First-principles data

bilayer of GaSe-type GaInS2 (S-In-Ga-S from the bottom) on ZrS2 sliding from AbC AbbA to AbC BccB stacking, atomic planes listed from the bottom, A/B/C for anions, layers strained to share one in-plane unit cell; r2SCAN+rVV10 (remark: not checked against measurements); interlayer binding energy (in AbC AbbA stacking): 16.07 meV/Å²; sliding barrier out of AbC AbbA stacking: 17.92 meV per unit cell; sliding energy barrier per unit area out of AbC AbbA stacking: 1.517 meV/Å²; sliding energy barrier per cell from AbC BccB stacking: 8.86 meV per unit cell
bare TiSi₂ (001) substrate (C54 phase), Cl atom (bonded to Ti of the surface; one of 2 alike) of reacted MoOCl4 (split into Cl2Mo (on Si and Ti), O (on Si and Ti) and 2 × Cl (on Ti)), adsorbed at an areal density of 0.64/nm²; PBEsol ΔSCF on r2SCAN+rVV10 geometries (remark: not checked against measurements; the thin slab distorts; the surface is metastable, as it has a lower form; other products may be lower); ΔBE(Cl 2p3/2) vs. Cl bonded to Mo in MoOCl₄(g) (adsorbate-free surface work function Φ added): -3.97 eV
single W adatom on bare WC(0001), ending in W; RPBE (remark: the same calculation in r2SCAN+rVV10 missed its lab check on metal adatoms); adatom adsorption energy, E_ads = E(slab+atom) − E(slab) − E(atom): -5.650 eV
aluminum nitride (AlN), Y_Al-Nᵢ associate, 0 charge state, S = 1/2, symmetry close to Cs; hybrid DFT (HSE06); sum of Al atomic spin populations: 0.05 electrons; sum of N atomic spin populations: 0.90 electrons; sum of Y atomic spin populations: 0.05 electrons
a-SiO₂ with free OH (reconstructed) + 5.5 HF nm⁻², recoil ejection of OSiF2(OH) from the surface, entire OSiF₂(OH) fragment knocked perpendicularly away from the surface, initially held by 1 O–Si bond with its O atom 2.54 Å lower than the highest atom, lateral cell area 1.45 nm², 0 K; r2SCAN+rVV10 on r2SCAN geometries (remark: not checked against measurements; a learned potential made the glass); single-point removal energy of neutral OSiF₂(OH) with no geometry optimization: 7.84 eV
amorphous oxide with a metal composition of In:Ga:Zn = 2:3:1, Zn atom (bonded to 3 O; to 4 O without the defect; 2.85 Å from the defect) at an O vacancy holding one H (charge +1; as H on metal; the missing O was bonded to 2 Ga and 1 Zn; nearest metals Ga at 1.7 Å, Zn at 2.2 Å, Ga at 2.2 Å, Zn at 2.8 Å and Ga at 3.2 Å); DFT (r2SCAN) (remark: such values missed their lab check; a learned potential made the glass; includes a lasting rearrangement of the glass); electric quadrupole interaction constant C_Q(⁶⁷Zn): 44.7 MHz; EFG asymmetry parameter η: 0.16
Cl interstitial near the amorphous HfO₂/amorphous InGaZn₄O₇ interface, 3.2 Å into the amorphous InGaZn4O7 from interface 2, bonded to 3 Hf + 1 In + 1 Zn at charge +3, bonded to 2 Zn at charge -1; DFT (r2SCAN) (remark: one site in one model; shallow levels aren't counted); q(EF = E_VBM), a-InGaZn₄O₇: 1 e; equilibrium charge state at EF = EC in a-InGaZn₄O₇: -1 e
bare Ru(0001), Cl atom (bonded to 3 Ru of the surface; one of 2 alike) of reacted WCl6 (split into Cl4W (on Ru) and 2 × Cl (on Ru)), coverage 0.99 per nm²; r2SCAN+rVV10 (remark: other products may be lower); minimum Cl–Ru bond distance to the substrate: 2.44 Å; d_max(Cl–Ru_surf): 2.50 Å; vertical offset Δz from the highest non-H atom of the pre-adsorption surface: 1.9 Å